Simulation summary

* Mg₂Pd₃Sb [#164]: r2SCAN-L volume per atom 16.8 Å³ per atom
* In4Al2P3Sb3 [P3m1], -1.6% uniaxial strain along [11-20]: DFT-PBEsol volume per atom 27.9 Å³ per atom
* Ta₅Pd₂ [#139]: DFT-HSE06 volume per atom 17.1 Å³ per atom
* BaRu [#194]: DFT-r2SCAN (remark: doubtful) resistivity–mean free path product in the basal plane 46.17 10⁻¹⁶ Ω m²
* ordered LiCl₀.₅I₀.₅ [#122], -1.5% biaxial strain in the (001) plane: vdW-DF3-opt1 elastic strain energy 0.733 meV atom⁻¹, average in-plane stress (tensile positive) -0.287 GPa
* Nb₃Cr [#71]: DFT-PBEsol frequency of the lowest Γ-point optical mode (negative values denote imaginary frequencies) 168.0 cm^-1
* InCdF₃ [#221]: evGW@r2SCAN calculated band gap 6.17 eV
* LaRu₂Ge₂ [#139]: DFT-r2SCAN ρ × λ parallel to the c axis 10.47 10⁻¹⁶ Ω m²
* Na2LiN9 [C2/m]: DFT-r2SCAN ε(0) 7.5
* Mn₂FeZn [#123]: PET-OMat-S (machine-learned potential) (remark: doubtful: it relaxed to a cell whose proportions differ from the given one's by over 8%) elastic tensor component C44 110.3 GPa, Voigt-Reuss-Hill Poisson ratio ν_VRH 0.233, longitudinal acoustic velocity (polycrystalline average) 4.565 km/s, isotropic aggregate VS 2.693 km/s, θD^el 382.7 K
* ScAgS₂ [#5]: DFT-HSE06 calculated band gap 1.94 eV
* CsPbInCl₆ [#149], -2.4% uniaxial strain along [11-20], other dimensions held: DFT-HSE06 (remark: without LO-TO splitting) highest Γ-point phonon frequency 265 cm^-1
* SrZn₂In [#216]: DFT-PBEsol formation energy -0.08 eV/atom
* BaScAgS₂Te [#63]: DFT-PBEsol (remark: doubtful: the gap is so narrow that the bands may be inverted) mh* (harmonic average over directions) 0.345 mₑ
* 1T-TaSe₂ [#164]: sX-LDA calculated band gap 0.00 eV [experiment: TaSe2 (2H, P63/mmc): band gap = 0 eV (a metal, no gap)]
* TiSe [P63/mmc], -0.5% uniaxial strain along [0001]: rMS-RPBEl density of states within about 0.2 eV of the Fermi energy 0.557 states/eV per atom, average electron speed at the Fermi level 2.503 10⁵ m/s, elastic strain energy 0.256 meV atom⁻¹, σ_uniaxial (tensile > 0) -0.940 GPa